Simulation summary

At the r²SCAN+rVV10 shifted to the HSE06 gap level, Ag3 Cl6 Pu1 in R-3 shows an onset of direct absorption at 1 per μm of 4.08 eV, a theoretical onset above band gap of 0.71 eV, an onset of direct absorption at 10 per μm of 4.96 eV, a direct absorption at 589 nm of 0.00 per μm and an efficiency of an ideal solar cell 0.5 μm thick by direct absorption of 0.6 %.
According to r²SCAN+rVV10 shifted to the HSE06 gap, At1 S1 Sr1 in C2/m has an onset of direct absorption at 1 per μm of 3.54 eV, a theoretical onset above band gap of 0.12 eV, an onset of direct absorption at 10 per μm of 3.67 eV, a direct absorption at 589 nm of 0.00 per μm and an efficiency of an ideal solar cell 0.5 μm thick by direct absorption of 1.0 %.
According to r²SCAN shifted to the HSE06 gap+SOC, Bi1 Rb3 Sc2 Se6 in C2/m has an onset of direct absorption at 1 per μm of 2.77 eV, a theoretical onset above band gap of 0.09 eV, an onset of direct absorption at 10 per μm of 2.79 eV, a direct absorption at 589 nm of 0.00 per μm and an efficiency of an ideal solar cell 0.5 μm thick by direct absorption of 7.2 %.
At the r²SCAN shifted to the HSE06 gap level, Bi1 La1 O3 in R-3 shows an onset of direct absorption at 1 per μm of 4.41 eV, a theoretical onset above band gap of 0.32 eV, an onset of direct absorption at 10 per μm of 4.85 eV, a direct absorption at 589 nm of 0.00 per μm and an efficiency of an ideal solar cell 0.5 μm thick by direct absorption of 0.0 %.
According to r²SCAN shifted to the HSE06 gap, Cd2 H2 O6 S1 in C2/c has an onset of direct absorption at 1 per μm of 5.35 eV, a theoretical onset above band gap of 0.78 eV, an onset of direct absorption at 10 per μm of 6.45 eV, a direct absorption at 589 nm of 0.00 per μm and an efficiency of an ideal solar cell 0.5 μm thick by direct absorption of 0.0 %.
At the r²SCAN+rVV10 shifted to the HSE06 gap level, C$_{5}$H$_{3}$NO$_{5}$ in C2/c shows an onset of direct absorption at 1 per μm of 3.30 eV, a theoretical onset above band gap of 0.00 eV, an onset of direct absorption at 10 per μm of 3.32 eV, a direct absorption at 589 nm of 0.00 per μm and an efficiency of an ideal solar cell 0.5 μm thick by direct absorption of 2.3 %.
According to r²SCAN+U+rVV10 shifted to the HSE06 gap, Ba2 Br8 Cr1 Rb1 in P2/m has an onset of direct absorption at 1 per μm of 3.21 eV, a theoretical onset above band gap of 0.18 eV, an onset of direct absorption at 10 per μm of 3.64 eV, a direct absorption at 589 nm of 0.00 per μm and an efficiency of an ideal solar cell 0.5 μm thick by direct absorption of 2.9 %.
At the r²SCAN+rVV10 shifted to the HSE06 gap level, Cl8 Na1 Sb1 Sn2 in P2/m shows an onset of direct absorption at 1 per μm of 3.12 eV, a theoretical onset above band gap of 0.47 eV, an onset of direct absorption at 10 per μm of 3.31 eV, a direct absorption at 589 nm of 0.00 per μm and an efficiency of an ideal solar cell 0.5 μm thick by direct absorption of 2.8 %.
According to r²SCAN shifted to the HSE06 gap, Ge1 Na1 O12 P3 Ti1 in R-3 has an onset of direct absorption at 1 per μm of 4.93 eV, a theoretical onset above band gap of 0.01 eV, an onset of direct absorption at 10 per μm of 5.01 eV, a direct absorption at 589 nm of 0.00 per μm and an efficiency of an ideal solar cell 0.5 μm thick by direct absorption of 0.0 %.
At the r²SCAN+rVV10 shifted to the HSE06 gap level, C$_{9}$H$_{21}$Bi in Pc shows an onset of direct absorption at 1 per μm of 4.70 eV, a theoretical onset above band gap of 0.00 eV, an onset of direct absorption at 10 per μm of 4.80 eV, a direct absorption at 589 nm of 0.00 per μm and an efficiency of an ideal solar cell 0.5 μm thick by direct absorption of 0.0 %.
At the r²SCAN+rVV10 shifted to the HSE06 gap level, C$_{4}$H$_{9}$NO$_{2}$S in P-1 shows an onset of direct absorption at 1 per μm of 5.83 eV, a theoretical onset above band gap of 0.19 eV, an onset of direct absorption at 10 per μm of 7.20 eV, a direct absorption at 589 nm of 0.00 per μm and an efficiency of an ideal solar cell 0.5 μm thick by direct absorption of 0.0 %.
At the r²SCAN shifted to the HSE06 gap level, Gd2O2Se in P63/mmc shows an onset of direct absorption at 1 per μm of 3.62 eV, a theoretical onset above band gap of 0.53 eV, an onset of direct absorption at 10 per μm of 4.29 eV, a direct absorption at 589 nm of 0.00 per μm and an efficiency of an ideal solar cell 0.5 μm thick by direct absorption of 0.9 %.
At the r²SCAN+rVV10 shifted to the HSE06 gap level, F2 O1 Si1 in Pnna shows an onset of direct absorption at 1 per μm of 9.23 eV, a theoretical onset above band gap of 0.82 eV, an onset of direct absorption at 10 per μm of 10.39 eV, a direct absorption at 589 nm of 0.00 per μm and an efficiency of an ideal solar cell 0.5 μm thick by direct absorption of 0.0 %.
According to r²SCAN shifted to the HSE06 gap, Ca1 Np1 O6 Sr2 in P2$_{1}$/c has an onset of direct absorption at 1 per μm of 5.34 eV, a theoretical onset above band gap of 1.10 eV, an onset of direct absorption at 10 per μm of 5.43 eV, a direct absorption at 589 nm of 0.00 per μm and an efficiency of an ideal solar cell 0.5 μm thick by direct absorption of 0.0 %.
According to r²SCAN shifted to the HSE06 gap, Ba2 Ca1 O6 W1 in C2/m has an onset of direct absorption at 1 per μm of 4.73 eV, a theoretical onset above band gap of 0.39 eV, an onset of direct absorption at 10 per μm of 4.88 eV, a direct absorption at 589 nm of 0.00 per μm and an efficiency of an ideal solar cell 0.5 μm thick by direct absorption of 0.0 %.
At the r²SCAN+rVV10 shifted to the HSE06 gap level, Cl2 H6 Mg1 N2 in Imma shows an onset of direct absorption at 1 per μm of 6.46 eV, a theoretical onset above band gap of 0.06 eV, an onset of direct absorption at 10 per μm of 7.57 eV, a direct absorption at 589 nm of 0.00 per μm and an efficiency of an ideal solar cell 0.5 μm thick by direct absorption of 0.0 %.
According to r²SCAN+rVV10 shifted to the HSE06 gap, C$_{15}$H$_{17}$NO$_{2}$S in P-1 has an onset of direct absorption at 1 per μm of 4.49 eV, a theoretical onset above band gap of 0.01 eV, an onset of direct absorption at 10 per μm of 4.51 eV, a direct absorption at 589 nm of 0.00 per μm and an efficiency of an ideal solar cell 0.5 μm thick by direct absorption of 0.0 %.
At the r²SCAN shifted to the HSE06 gap level, NaMg(SO4)F in C2/c shows an onset of direct absorption at 1 per μm of 9.11 eV, a theoretical onset above band gap of 1.23 eV, an onset of direct absorption at 10 per μm of 9.72 eV, a direct absorption at 589 nm of 0.00 per μm and an efficiency of an ideal solar cell 0.5 μm thick by direct absorption of 0.0 %.
At the r²SCAN shifted to the HSE06 gap level, CaGa2TeO6 in C2/c shows an onset of direct absorption at 1 per μm of 4.38 eV, a theoretical onset above band gap of 0.02 eV, an onset of direct absorption at 10 per μm of 4.50 eV, a direct absorption at 589 nm of 0.00 per μm and an efficiency of an ideal solar cell 0.5 μm thick by direct absorption of 0.0 %.
According to r²SCAN+rVV10 shifted to the HSE06 gap, C$_{28}$H$_{28}$Br$_{2}$Cd$_{2}$N$_{4}$O$_{10}$ in P-1 has an onset of direct absorption at 1 per μm of 4.14 eV, a theoretical onset above band gap of 0.22 eV, an onset of direct absorption at 10 per μm of 4.67 eV, a direct absorption at 589 nm of 0.00 per μm and an efficiency of an ideal solar cell 0.5 μm thick by direct absorption of 0.0 %.
According to r²SCAN+U shifted to the HSE06 gap, RbFe(SO4)2 in C2/m has an onset of direct absorption at 1 per μm of 3.80 eV, a theoretical onset above band gap of 0.11 eV, an onset of direct absorption at 10 per μm of 3.94 eV, a direct absorption at 589 nm of 0.00 per μm and an efficiency of an ideal solar cell 0.5 μm thick by direct absorption of 0.3 %.
At the r²SCAN+rVV10 shifted to the HSE06 gap level, Cs1 La1 Mg1 Se3 in Cmcm shows an onset of direct absorption at 1 per μm of 3.49 eV, a theoretical onset above band gap of 0.12 eV, an onset of direct absorption at 10 per μm of 3.83 eV, a direct absorption at 589 nm of 0.00 per μm and an efficiency of an ideal solar cell 0.5 μm thick by direct absorption of 1.3 %.
According to r²SCAN shifted to the HSE06 gap, Al1 Ca1 O6 Sc1 Si1 in P2$_{1}$/c has an onset of direct absorption at 1 per μm of 7.04 eV, a theoretical onset above band gap of 0.09 eV, an onset of direct absorption at 10 per μm of 7.39 eV, a direct absorption at 589 nm of 0.00 per μm and an efficiency of an ideal solar cell 0.5 μm thick by direct absorption of 0.0 %.
At the r²SCAN shifted to the HSE06 gap level, As1 O8 Rb1 V2 in P-3 shows an onset of direct absorption at 1 per μm of 4.30 eV, a theoretical onset above band gap of 0.09 eV, an onset of direct absorption at 10 per μm of 4.98 eV, a direct absorption at 589 nm of 0.00 per μm and an efficiency of an ideal solar cell 0.5 μm thick by direct absorption of 0.0 %.